First-principles data

We ran LAK on r2SCAN geometries on a Ga atom (bonded to 5 O at 1.87 to 1.97 Å) in amorphous Ga2O3 (defect-free, quenched sample 8) (remark: such values missed their lab check; a learned potential made the glass) and found that its ⁷¹Ga C_Q is -10.7 MHz. We ran r2SCAN meta-GGA on C migration by the interstitial mechanism in cubic BAs (F-43m) (path: the lowest for long-range travel, charge -2) (remark: a rival form or path lies close; an unconfirmed saddle; not checked against measurements) and found that its energy barrier to migration with the cell volume changed hydrostatically by -1.5% is 1.473 eV, its energy barrier to migration with the cell volume changed hydrostatically by +1.5% is 1.478 eV, its lowest migration barrier over all orientations under -2% biaxial strain in the (001) plane is 1.833 eV, its lowest migration barrier over all orientations under +2% biaxial strain in the (001) plane is 1.605 eV, its activation energy for migration in the most favorable orientation, uniaxially stressed along [110] to -1% strain is 1.518 eV and its activation energy for migration in the most favorable orientation, uniaxially stressed along [110] to +1% strain is 1.489 eV. We ran HSE06 hybrid DFT on N replacing O near the interface of an amorphous Al2O3 layer on amorphous InGaZn4O7 (0.0 Å deep in the a-Al2O3 layer measured from interface 1, bonded to 2 Al and 2 Zn) (remark: one site in one model) and found that its spin-only total magnetic moment of the supercell, charge state +1 is 0.00 Bohr magnetons, its nearest-neighbour distance of the N atom (N–O), q = +1 is 1.537 Å and its intrinsic atomic orbital (IAO) partial charge of N in charge state +1 is -0.82 e. We ran r2SCAN meta-GGA on the Ga_Si–Cl_C complex in 4H-SiC (polytype: 4H, charge: -1, symmetry: C1 (almost Cs)) and found that its minimum Cl-Si bond distance at the defect site is 2.164 Å and its net μ_spin is 1 Bohr magnetons. When Pd_6 on O-terminated TiN(111), O filling every site of the next N layer (energetically preferred 3D or upright adsorption geometry) is calculated with r2SCAN+rVV10 (remark: an idealized termination), the r_min(Pd-Pd) within the cluster is 2.51 Å, the distance to the nearest surface O atom is 2.12 Å, the net atomic charge summed over the cluster, Bader method is 0.92 e, the cluster-projected net spin moment, Hirshfeld scheme is 2.5 Bohr magnetons and the metal–support adhesion energy of the whole cluster, with the free cluster held in its adsorbed shape (positive if bound) is 3.68 eV. We ran harmonic transition-state theory on optB88-vdW//rev-vdW-DF2 on the reaction SiH2Br2* → SiH2Br* + Br* on Sc/Si-terminated ScSi(010) (axes c < a < b) (remark: the same calculation in rev-vdW-DF2 missed its lab check on barriers; it probably has a faster way to split; no saddle was found on the path) and found that its log10 of the reactive sticking probability at 300 °C is 0.0. When the point defect In_P in zincblende InP (F-43m, no. 216) (total magnetization (μB): 2 for q = +2, 3 for q = +1) is calculated with r2SCAN + one-dimensional multiphonon theory with HSE06 coupling (remark: the spin is unsure; such values missed their lab check badly, and real capture can be far faster), the hole trapping cross-section at 300 K, direct multiphonon mechanism, trap charge +1 before capture is 2.1e-16 cm². When polar orthorhombic HfO2 (space group 29) with a cation-site Ce fraction of 12.5% (biaxially strained (-2%) (001) film, single Hf28Ce4O64 SQS, coherent polarization reversal by exchange of the polar and nonpolar spacer layers) is calculated with HSE06 on r2SCAN+rVV10 geometries (remark: not checked against measurements), the polarization switching barrier is 53.8 meV per formula unit. We ran PBEsol on r2SCAN geometries on C on O's site (1.5 Å outside the electrode's outer plane; nearest its centre are C at 0.0 Å, Al at 2.0 Å and Hf at 2.1 Å) in a stack of (001)-oriented monoclinic HfO2 between (001)-oriented Ti3AlC electrodes (remark: atoms' shifts narrowly missed their lab check; one small model of the interface; atoms move off their sites; the stack's own moments are left out) and found that its Ti 2p ΔBE due to the defect (initial state, single atom, r = 3.7 Å from the defect centre) is -0.05 eV, its defect-induced O 1s BE shift without final-state effects (one atom 3.8 Å from the defect center, lower signed value of the 2 site types there) is -0.06 eV, its defect-induced O 1s core-level binding energy shift (initial-state approximation, single atom at 3.8 Å from the defect centre, higher-valued of 2 groups there) is 0.15 eV and its C 1s ΔBE due to the defect (initial state, single atom, r = 4.0 Å from the defect centre) is 0.03 eV. We ran r2SCAN+rVV10//rev-vdW-DF2 on the reaction Co(CH2CHCH2)(CO)3* → Co(CH2CHCH2)(CO)2* + CO* on Co/Si-terminated CoSi(100) precovered with 2.6 CH2CHCH2 per nm² (1.56 nm² cell) (remark: the same calculation in rev-vdW-DF2 missed its lab check on clean surfaces' barriers; the barrier may be too high, as the path starts above the reactants' lowest state; the slab's lower magnetic state isn't used; the clean surface's value is doubtful) and found that its change in apparent activation energy relative to the clean surface, both measured from the gas phase is 1.04 eV. We ran HISS on an O vacancy near the interface of HfO2/SiO2 on Si(001) (model 2) (second SiO2/HfO2 interface (3), 1.0 Å into the amorphous SiO2, at a site bonded to 2 Si) (remark: one site in one model; one charge is only metastable; not converged with the cell's size; the same calculation in HSE06 missed its lab check) and found that its trap energy ET − EV for the +2/0 transition, referenced to the Si valence band is -0.01 eV. When a Ga atom (bonded to 4 O; 3.21 Å from the defect) at an O vacancy (charge 0; the missing O was bonded to 1 Ga and 2 Zn; nearest metals Ga at 1.5 Å, Zn at 1.5 Å, Zn at 2.1 Å, Ga at 3.2 Å and Zn at 3.4 Å) in a-Ga-Zn-O (cation ratio Ga:Zn = 1:2) is calculated with LAK on r2SCAN geometries (remark: such values missed their lab check; a learned potential made the glass; the sign means little, as η is near 1), the ⁷¹Ga C_Q is 18.8 MHz. We ran r2SCAN meta-GGA on Al3Sc (Pm-3m, no. 221) (L12 structure, P = 8 GPa held constant, (111)[11-2] shear, other stresses relaxed, stress and strain zeroed at the hydrostatic state) and found that its shear stress (true) at 1.4% applied shear strain is 1.39 GPa, its shear stress (true) at 3.5% applied shear strain is 3.33 GPa, its shear stress (true) at 7% applied shear strain is 6.04 GPa, its shear stress (true) at 10.5% applied shear strain is 7.85 GPa, its shear stress (true) at 14% applied shear strain is 8.63 GPa and its shear stress (true) at 17.5% applied shear strain is 8.93 GPa. We ran r2SCAN+rVV10 on pristine rutile GeO2(110) after adsorption of 2.8 HBr/nm² (1.07 nm² supercell) (remark: from a provisional projection; sensitive to the slab's thickness) and found that its average ICOHP of the Br-Ge bonds for added Br coordinated to 1 Ge is -4.95 eV and its mean Br-Ge bond order (ICOBI) for added Br bonded to 1 Ge is 0.71. When an O atom (bonded to 3 Ga; 3.36 Å from the defect) at interstitial H (charge -1; as a hydroxyl; nearest metals Zn at 2.3 Å, Ga at 2.3 Å, Ga at 2.4 Å, Ga at 2.7 Å and Ga at 3.0 Å) in a-Ga-Zn-O (cation ratio Ga:Zn = 5:1) is calculated with LAK on r2SCAN geometries (remark: such values missed their lab check; a learned potential made the glass; metals trap two of the electrons; includes a lasting rearrangement of the glass), the ¹⁷O C_Q is 5.09 MHz. We ran ωB97M-V//r2SCAN+rVV10 on N2O on the fluorinated (111) surface of bixbyite In2O3 carrying 3.4 bridging F atoms per nm² (associative (non-dissociative) adsorption at 0.56 nm⁻²) (remark: not checked against measurements) and found that its adsorption energy (negative if bound) is -0.50 eV.